The (100) surface of Au4Ag3In2 (C2/m) (8.8 Å film) was studied in rev-vdW-DF2 (remark: doubtful: it includes the strain energy of another functional's geometry), where its surface energy σ equals 1.0 J/m^2. monoclinic HfSnPtS₂Se₄ (Cm) was studied in M11, where its calculated band gap Eg equals 5.7 eV. Ag on the Ni site (next to 2 In, 8 Ni and 2 Ta) in tetragonal TaNi₆In (P4/mmm) (1 in every 24 substituted) was studied in AM05 (remark: doubtful: it includes the strain energy of another functional's geometry), where its substitution energy E_sub equals 1.3 eV. Within MEAM (force field), Fe3Co2Ni2 (R3m) is found to have an elastic constant C44 of 57.76 GPa, a VRH Poisson's ratio of 0.341, a longitudinal wave velocity of the polycrystalline aggregate of 5.852 km s⁻¹, a transverse sound velocity vt of the polycrystalline aggregate of 2.877 km s⁻¹ and a Debye temperature from elastic wave velocities of 427.8 K. tetragonal YScTe (P4/nmm) was studied in r2SCAN meta-GGA, where its V/N equals 25 Å^3/atom. the orthorhombic MoRuAl₄ (100) surface (Cmmm) (4.5 Å thick) was studied in DFT (PBEsol), where its surface energy σ equals 1.8 J/m^2. Within HSE06 hybrid DFT, a neutral Cl-site vacancy (site 3 of 4) in rhombohedral Li₃CuCl₄ (R3m) (32-atom simulation cell, with respect to the elemental phases) (remark: doubtful: it includes the strain energy of another functional's geometry) is found to have a formation enthalpy of 4.8 eV. Within N12, triclinic ordered Sr₁.₅Ca₀.₅Al₂O₅ (P1) is found to have a calculated band gap Eg of 3.5 eV. monoclinic Pd₂Au₅Ag₂ (C2/m) was studied in PET-OMAD-S (machine-learned potential) (remark: without LO-TO splitting), where its highest Γ-point phonon frequency equals 171 cm⁻¹. In2Al3P3As2 (Imm2) was studied in r2SCAN meta-GGA, where its formation energy from the elements equals -0.6 eV/atom. Within SCAN, a neutral O-site vacancy (site 2 of 3) in orthorhombic SrPbHf₂O₆ (Imm2) (30-atom simulation cell, with respect to the elemental phases) (remark: doubtful: it includes the strain energy of another functional's geometry) is found to have a formation enthalpy of 6.3 eV. Within r2SCAN meta-GGA, tetragonal ordered Sc₀.₅In₀.₂₅Al₀.₂₅N (P4mm) is found to have a direction-averaged hole mass mh (harmonic mean) of 0.613 m_0. Within optPBE-vdW, a slab cut parallel to the (010) plane of Au₅Cu (t_film ≈ 8 Å, surface ∥ parent {11-20}_hex, Ag replacing the outermost Au) (remark: doubtful) is found to have a D(E) averaged from about 0.2 eV below to about 0.2 eV above EF of 0.385 states/eV per atom. tetragonal La₂Ni₂O₅ (P4₂/m) was studied in r2SCAN meta-GGA (remark: doubtful), where its direction-averaged hole mass mh (harmonic mean) equals 7.925 m_0. the monoclinic Ag₂HgGeSSe₃ (010) surface (Cm) (4.1 Å thick) was studied in HISS, where its calculated band gap Eg equals 3.2 eV. rhombohedral CsK₄CuBi₂ (R3̄m) was studied in DFT (PBEsol), where its formation energy from the elements equals -0.3 eV/atom. Zn on the Mg site in trigonal Mg₂ScPd₂ (P3̄m1) (1 in every 12 substituted) was studied in TM, where its D(E) averaged from about 0.4 eV below to about 0.4 eV above EF equals 0.553 states/eV per atom. The (110) surface of Sc3AgIn2 (P4/mmm) (7.1 Å film) was studied in DFT (PBEsol), where its surface energy σ equals 1.2 J/m^2. Within DFT (PBEsol), a slab cut parallel to the (112̄0) plane of LaTaSi₃ (about 9 Å thick, orientation given in the ordered crystal's axes, with germanium in place of the outermost silicon) is found to have an average distance from each atom to its closest neighbor of 2.597 angstrom, a vertical distance between the top and bottom atoms of 8.862 angstrom and a minimum distance d_min from a substitution site to any atom in the rest of the slab of 2.499 angstrom. A (10-10) film of Mn3Cu4Ge2 (about 12 Å thick (on the ordered crystal's own axes), with Pd for the outermost Cu) was studied in DFT (PBEsol), where its D(E) averaged from about 0.2 eV below to about 0.2 eV above EF equals 0.522 states/eV per atom, its spin polarization around the Fermi energy equals -8.84 % and its highest spin moment of any atom equals 3.406 μB. the tetragonal AuAg₄ (110) surface (I4/m) (4.5 Å thick) was studied in r2SCAN meta-GGA, where its surface energy σ equals 1.1 J/m^2. Within r2SCAN meta-GGA, Na on the Rb site in trigonal Rb₂LiCrBr₆ (P3̄m1) (1 in every 6 substituted) is found to have a M_tot per cell of 9 μB and a highest spin moment of any atom of 2.955 μB. The (010) surface of AuGaTe3 (P-1) (6.4 Å film) was studied in HISS, where its E_vac − E_CBM equals 4.1 eV. Within r2SCAN meta-GGA, orthorhombic Cr₃Pt₃Au₂ (Cmmm) (remark: not the ground state) is found to have a mass density of 15.06 g/cc, an average distance from each atom to its closest neighbor of 2.726 angstrom, a unit cell dimension a of 7.685 angstrom, a length of lattice vector b of 7.966 angstrom, a lattice parameter c of 4.089 angstrom and an average distance from Pt to its 12 nearest neighbors of 2.814 angstrom. rock-salt HfN (Fm-3m) was studied in HSE06 hybrid DFT, where its D(E) averaged from about 0.4 eV below to about 0.4 eV above EF equals 0.251 states/eV per atom. Within B3LYP, P on the O site in monoclinic RbAgO₂ (C2/c) (1 in every 16 substituted) is found to have a calculated largest gap near EF of 2.416 eV, a calculated electronic gap between occupied and empty levels of 2.416 eV, a M_tot per cell of 1 μB and a highest spin moment of any atom of 0.488 μB. orthorhombic Pd₂Co₂Ni₂Si₃ (Amm2) was studied in r2SCAN meta-GGA (remark: doubtful: a missing or small moment may come from starting with too little spin, or none), where its D(E) averaged from about 0.4 eV below to about 0.4 eV above EF equals 0.732 states/eV per atom. Within r2SCAN meta-GGA, the cubic PdCuZnAl (110) surface (F4̄3m) (4.2 Å thick) (remark: doubtful: the k-mesh, or the interpolation on it, may be too coarse) is found to have a vacuum work function of 4.7 eV. Within HSE06 hybrid DFT, the orthorhombic Sr₂OTe (110) surface (Cmcm) (8.1 Å thick) is found to have a calculated minimum direct band gap of 2.917 eV. the monoclinic ordered InP₀.₂₅As₀.₇₅ (010) surface (Cm) (10.7 Å thick) was studied in r2SCAN meta-GGA, where its ionization potential (IP) equals 5.2 eV. A neutral B interstitial defect in tetragonal BaMgGa₃ (I4̄m2) (25-atom simulation cell, with respect to the elemental phases) was studied in DFT (PBEsol), where its formation enthalpy equals 2.1 eV. Within DFT-LDA, the cubic Co₃Ni (111) surface (Pm3̄m) (10.0 Å thick) (remark: doubtful) is found to have a spin polarization around the Fermi energy of -65.80 %.